{"compound": "MgAgGa6", "space_group": "Cmmm", "method": "r²SCAN", "L* (CIELAB colour)": 96, "a* (CIELAB colour)": 0.00, "CIELAB b*": 1, "CIELAB chroma C*": 1}
{"compound": "Ba₂YSe₃", "space_group": "P3̄m1, No. 164", "method": "r2SCAN+rVV10", "partial DOS of Ba 5d states at EF per eV and Ba atom": 0.30, "partial DOS of Y 4d states at EF per eV and Y atom": 0.83, "partial DOS of Se 4p states at EF per eV and Se atom": 0.037}
{"compound": "Pt3AuAs8", "space_group": "R-3", "method": "r²SCAN", "stiffness matrix element C11 [GPa]": 225, "stiffness matrix element C12 [GPa]": 84.6, "stiffness matrix element C13 [GPa]": 96.0, "stiffness matrix element C33 [GPa]": 226, "stiffness matrix element C44 [GPa]": 89.2, "stiffness matrix element C14 [GPa]": 25.4}
{"compound": "Nb₂V₃Ru", "space_group": "R3̄m, No. 166", "method": "r²SCAN", "Vzz(Nb) [×10²¹ V/m²]": -2.99, "(Vxx − Vyy)/Vzz at the Nb site": 0.00, "size of the Nb NMR quadrupolar coupling CQ [MHz]": 23.1, "Nb NQR frequency ν_NQR (highest line) [MHz]": 3.85, "Vzz(V) [×10²¹ V/m²]": 1.32, "(Vxx − Vyy)/Vzz at the V site": 0.26}